{"compound": "tetragonal SnAlZn₂Ba", "space_group": "I4mm, No. 107", "system": "gallium replacing aluminum, substituted fraction x = 1/5", "method": "MACE-MPA-0 (machine-learned potential)", "substitution energy [eV]": -0.33}
{"compound": "In4AlN5", "space_group": "I-4m2", "system": "O substituting for N (site 3 of 3), 1 in 25", "method": "DFT-r2SCAN", "substitution energy [eV]": -2.41}
{"compound": "orthorhombic Al₈MoTaTi₂", "space_group": "Pmm2, No. 25", "system": "iron replacing aluminum (site 3 of 8), substituted fraction x = 1/16", "method": "DFT-r2SCAN", "remark": "doubtful: it includes the strain energy of another functional's geometry", "substitution energy [eV]": 0.31}
{"compound": "monoclinic barium tungstate", "space_group": "C2/c, No. 15", "system": "iridium replacing tungsten, substituted fraction x = 1/4", "method": "r²SCAN+rVV10", "substitution energy [eV]": 8.59}
{"compound": "TaRe3S4Te4", "space_group": "R3m", "system": "Sb substituting for Ta, 1 in 4", "method": "r²SCAN+SOC", "remark": "doubtful: it includes the strain energy of another functional's geometry", "substitution energy [eV]": 3.01}
{"compound": "pyrochlore bismuth platinate", "system": "cadmium replacing bismuth, substituted fraction x = 1/8", "method": "r²SCAN+rVV10", "substitution energy [eV]": -0.40}
{"compound": "tetragonal cadmium diarsenide", "space_group": "I4₁22, No. 98", "system": "copper replacing cadmium, substituted fraction x = 1/8", "method": "SG4", "substitution energy [eV]": 0.92}
{"compound": "cubic Mo₇Nb₉", "space_group": "Pm-3m, No. 221", "system": "tantalum replacing niobium (next to 8 Nb), substituted fraction x = 1/18", "method": "DFT-PBEsol", "substitution energy [eV]": 0.01}
{"compound": "trigonal Sn₂Ti₂TaSe₁₀", "space_group": "P3m1, No. 156", "system": "arsenic replacing selenium (site 9 of 10), substituted fraction x = 1/30", "method": "SevenNet-0 (machine-learned potential)", "remark": "doubtful: it includes the strain energy of another functional's geometry", "substitution energy [eV]": 0.70}
{"compound": "Ruddlesden–Popper Ti₂Sr₃O₇", "space_group": "I4/mmm, No. 139", "system": "manganese replacing titanium, substituted fraction x = 1/8", "method": "DFT-PBEsol", "substitution energy [eV]": 4.16}
{"compound": "trigonal W₃TaS₅Se₃", "space_group": "P3m1, No. 156", "system": "niobium replacing tungsten (site 1 of 3), substituted fraction x = 1/9", "method": "r²SCAN+D3(BJ)", "substitution energy [eV]": -1.18}
{"compound": "stannite-type CZGS", "system": "oxygen replacing sulfur, substituted fraction x = 1/16", "method": "DFT-r2SCAN", "substitution energy [eV]": -0.59}
{"compound": "trigonal tungsten monohydride", "space_group": "P-3m1, No. 164", "system": "tantalum replacing tungsten, substituted fraction x = 1/18", "method": "DFT-HSE06", "substitution energy [eV]": -0.40}
{"compound": "β-Al2TiO5", "space_group": "Cmcm", "system": "Hf substituting for Ti, 1 in 6", "method": "DFT-r2SCAN", "remark": "doubtful: two programs disagree under PBEsol", "substitution energy [eV]": -0.68}
{"compound": "tetragonal Cu₂Sr₃O₇", "space_group": "I4/mmm, No. 139", "system": "barium replacing strontium (9-fold site), substituted fraction x = 1/12", "method": "DFT-PBEsol", "substitution energy [eV]": 0.35}
{"compound": "monoclinic SnHf₂SSe₅", "space_group": "Cm, No. 8", "system": "phosphorus replacing selenium (site 3 of 3), substituted fraction x = 1/30", "method": "r²SCAN+D3(BJ)", "substitution energy [eV]": 2.29}
{"compound": "anti-K2NiF4-type Bi₂Ca₄O", "system": "chlorine replacing oxygen, substituted fraction x = 1/5", "method": "DFT-r2SCAN", "remark": "doubtful", "substitution energy [eV]": 3.58}
{"compound": "monoclinic MoW₃", "space_group": "C2/m, No. 12", "system": "lead replacing molybdenum, substituted fraction x = 1/8", "method": "DFT-PBEsol", "remark": "doubtful", "substitution energy [eV]": 2.74}
{"compound": "monoclinic Ba₄Ge₂O", "space_group": "P2₁/m, No. 11", "system": "aluminum replacing germanium (site 1 of 2), substituted fraction x = 1/8", "method": "PET-OMAD-S (machine-learned potential)", "substitution energy [eV]": 1.09}
{"compound": "rhombohedral GaIn₃O₆", "space_group": "R-3, No. 148", "system": "silicon replacing gallium (site 1 of 2), substituted fraction x = 1/4", "method": "DFT-r2SCAN", "remark": "doubtful", "substitution energy [eV]": -1.23}
{"compound": "CoSb2-type iridium pernitride", "system": "hafnium replacing iridium, substituted fraction x = 1/16", "method": "r²SCAN+rVV10", "substitution energy [eV]": -2.65}
{"compound": "hexagonal Al₉Co₂Sr", "space_group": "P6/mmm, No. 191", "system": "gold replacing cobalt, substituted fraction x = 1/4", "method": "DFT-PBEsol", "substitution energy [eV]": 1.66}
{"compound": "monoclinic AlIn₂N₂P", "space_group": "Pm, No. 6", "system": "silicon replacing phosphorus (next to 4 In), substituted fraction x = 1/4", "method": "r²SCAN+SOC", "remark": "doubtful: it includes the strain energy of another functional's geometry", "substitution energy [eV]": 1.78}
{"compound": "K8Na3Tl13", "space_group": "R-3m", "system": "Ba substituting for K (12-fold site), 1 in 8", "method": "rMS-RPBEl", "remark": "doubtful: it includes the strain energy of another functional's geometry", "substitution energy [eV]": -0.64}